We ran HISS on C on O's site in monoclinic ZrO2 (space group P21/c) (on the O site with 3 Zr neighbours at a mean 2.09 Å, net spin 1 μB at charge +1 and 0 μB at charge 0, in a metastable form at charge 0) (remark: one charge is never the lowest (negative U); the host also self-traps holes; such values missed their lab check) and found that its vertical emission energy if radiative (hole capture at charge 0) is 3.01 eV and its vertical photoionization energy (hole release from charge +1) is 5.25 eV.
We ran DD-r2SCAN on the Y(Ti) defect in rutile (TiO₂) (spin state with total moment 1 μB for defect charge 0 and 0 μB for defect charge -1) (remark: depends on the cell's size; such values missed their lab check) and found that its vertical emission energy if radiative (electron capture at charge 0) is 1.74 eV.
When vanadium at the silicon position complexed with a vacancy on the silicon sublattice in 4H-SiC (space group P6₃mc) (hk configuration on Si sites, total magnetic moment 2 μ_B for q = -1 and 1 μ_B for q = -2) is calculated with HSE06 hybrid DFT (remark: the spin is unsure; such energies were too low in their lab check), the vertical emission energy if radiative (electron capture at charge -1) is 0.44 eV, the vertical photoionization energy (electron release from charge -2) is 1.20 eV, the vertical emission energy if radiative (hole capture at charge -2) is 1.94 eV and the vertical photoionization energy (hole release from charge -1) is 2.70 eV.
We ran r2SCAN meta-GGA on the Co(La) defect in hexagonal La₂O₃ (μ_tot(q = -1) = 3 μB, μ_tot(q = -2) = 2 μB, q = -2 in a metastable atomic configuration) (remark: it has rearranged away from the named sites; the host also self-traps holes; such energies were too low in their lab check) and found that its vertical emission energy if radiative (hole capture at charge -2) is 1.75 eV.
When the La(Hf) defect in HfZrO₄ (space group Pc) (spin state with total moment 3 μB for defect charge +2 and 2 μB for defect charge +1) is calculated with HSE06 hybrid DFT (remark: the same atoms are lower as another defect; the spin is unsure; such energies were too low in their lab check), the vertical emission energy if radiative (electron capture at charge +2) is 3.95 eV.
When the C(N)-V(N) complex in β-Si₃N₄ (N sites with 3 Si ligands, mean bond length 1.73 Å, and 3 Si ligands, mean bond length 1.74 Å, net spin moment 0 μB when the charge is +2 and 1 μB when it is +1, metastable geometry at charge +1) is calculated with r2SCAN meta-GGA (remark: one charge is never the lowest (negative U); such energies were too low in their lab check), the vertical emission energy if radiative (electron capture at charge +2) is 2.23 eV and the vertical photoionization energy (hole release from charge +2) is 2.76 eV.
We ran DD-r2SCAN on F on O's site in alpha-quartz GeO2 (space group P3121) (net spin 1 μB at charge 0 and 0 μB at charge -1, in a metastable form at charge 0) (remark: one charge is never the lowest (negative U); it has rearranged away from the named sites; such values missed their lab check) and found that its vertical emission energy if radiative (electron capture at charge 0) is 0.17 eV, its vertical photoionization energy (electron release from charge -1) is 5.33 eV, its vertical emission energy if radiative (hole capture at charge -1) is 2.49 eV and its vertical photoionization energy (hole release from charge 0) is 7.65 eV.
When the Pt(Sn) defect in rutile SnO₂ (space group P4₂/mnm) (spin state with total moment 1 μB for defect charge +1 and 0 μB for defect charge 0) is calculated with r2SCAN meta-GGA (remark: such energies were too low in their lab check), the vertical emission energy if radiative (electron capture at charge +1) is 0.82 eV and the vertical photoionization energy (hole release from charge +1) is 0.95 eV.